{"formula": "KLiZnTe₂", "sg": "I-4m2", "xc": "vdW-DF3-opt2", "remark": "doubtful", "harmonic mean of the directional hole effective masses [mₑ]": 0.673}
{"formula": "La₈Sb₂Se₅S", "sg": "Fmmm", "case": "two solute atoms near each other", "xc": "LDA", "mean density of states in a window of roughly ±0.4 eV centred on EF [states/eV per atom]": 0.496}
{"formula": "Ta₂MoAlN₂", "sg": "P2₁/m", "case": "neutral Mo-site vacancy, 24-atom cell, chemical potentials of the pure elements", "xc": "r2SCAN", "E_form [eV]": 1.71}
{"formula": "Ti₄Zr₂C₅", "sg": "R-3m", "case": "neutral Ti-site vacancy (site 1 of 2), 33-atom cell, chemical potentials of the pure elements", "xc": "HSE06", "remark": "doubtful: it includes the strain energy of another functional's geometry", "E_form [eV]": 4.21}
{"formula": "In₃GaP₃As", "sg": "Amm2", "case": "Ti-for-Ga substitution, site fraction 1/4", "xc": "LDA", "remark": "doubtful: it includes the strain energy of another functional's geometry", "substitution energy [eV]": 0.46}
{"formula": "Hf₃FePt₁₂", "sg": "P4/mmm", "xc": "PBEsol", "mean density of states in a window of roughly ±0.4 eV centred on EF [states/eV per atom]": 0.503, "spin polarization near the Fermi level [%]": -29.20, "highest spin magnetic moment among all atomic sites [μB]": 3.472}
{"formula": "Nb₃Rh", "sg": "Fm-3m", "xc": "r²SCAN+SOC", "enthalpy of formation [eV atom⁻¹]": -0.24}
{"formula": "Mg₂Cd₅Te₇", "sg": "R3m", "xc": "r2SCAN", "length of lattice vector a [Å]": 4.621, "c-axis lattice parameter [Å]": 79.08}
{"formula": "Pt₂B", "sg": "Fddd", "case": "neutral Pt-site vacancy, 24-atom supercell", "xc": "rev-vdW-DF2", "mean density of states in a window of roughly ±0.4 eV centred on EF [states/eV per atom]": 0.294}
{"formula": "LaRhSi", "sg": "P2₁3", "case": "(001) slab, d_slab = 12.7 Å", "xc": "HSE12s+SOC", "mean density of states in a window of roughly ±0.2 eV centred on EF [states/eV per atom]": 0.479}
{"formula": "TiVWSi6", "sg": "P2", "case": "neutral Ti vacancy, 36-atom cell", "xc": "HSE06", "mean density of states in a window of roughly ±0.4 eV centred on EF [states/eV per atom]": 0.245}
{"formula": "Ti₄CoGe₃", "sg": "I4/mcm", "xc": "SevenNet-0 (machine-learned potential)", "arithmetic mean of the Voigt and Reuss shear moduli [GPa]": 36.83, "modulus of elasticity (Hill average) [GPa]": 101.8, "single-crystal elastic constant C11 [GPa]": 218.1, "single-crystal elastic constant C12 [GPa]": 137.2, "single-crystal elastic constant C13 [GPa]": 90.61, "single-crystal elastic constant C33 [GPa]": 227.8}
{"formula": "SnPtSSe3", "sg": "P3m1", "case": "neutral Pt vacancy, 24-atom cell, from the pure elements", "xc": "r²SCAN+D3(BJ)", "E_form [eV]": 3.72}
{"formula": "WRuO₄", "sg": "Cmmm", "xc": "r²SCAN+rVV10", "remark": "doubtful: it includes the strain energy of another functional's geometry", "enthalpy of formation [eV atom⁻¹]": -1.73}
{"formula": "La₂Au₃Ga₅", "sg": "P-4m2", "case": "neutral Ga-site vacancy (site 2 of 4), 30-atom cell, chemical potentials of the pure elements", "xc": "MACE-MPA-0 (machine-learned potential)", "E_form [eV]": 0.68}
{"formula": "Pd13Sn2", "sg": "P-1", "case": "(100) surface, 9.0 Å film", "xc": "PBEsol", "work function φ [eV]": 4.87}
{"formula": "KNa₂P", "sg": "Pmmn", "case": "(100) slab, d_slab = 4.9 Å", "xc": "GW (G0W0@r²SCAN)", "calculated band gap [eV]": 1.31}
{"formula": "TlGeSbBr₆", "sg": "P312", "xc": "PBEsol", "calculated direct gap Eg,dir [eV]": 1.786}
{"formula": "BeH2", "sg": "I-42d", "case": "(110) surface, 8.3 Å film", "xc": "HSE06", "VBM depth below vacuum [eV]": 8.43}
{"formula": "Cu₄Al₃", "sg": "R-3", "case": "neutral interstitial H atom, Al-rich environment, 28 atoms per supercell", "xc": "r2SCAN", "E_form [eV]": 1.31}
{"formula": "La₆Pd₁₃Zn₄", "sg": "Im-3m", "case": "Co-for-Pd substitution (6-fold site), site fraction 1/26", "xc": "HSE06", "remark": "doubtful: it includes the strain energy of another functional's geometry", "substitution energy [eV]": 2.46}
{"formula": "KNa₂BO₃", "sg": "Pmmn", "case": "Sr-for-Na substitution, site fraction 1/8", "xc": "HSE06", "calculated max. energy gap near EF [eV]": 3.893, "calculated energy of the lowest unoccupied state relative to the highest occupied state [eV]": 0.000}
{"formula": "Zr₃PdZn₂", "sg": "P4/mmm", "xc": "PET-OMat-S (machine-learned potential)", "B0 [GPa]": 112}
{"formula": "Ba₃CaMg", "sg": "Cmcm", "case": "(001) slab, d_slab = 9.3 Å", "xc": "HISS", "calculated band gap [eV]": 0.00}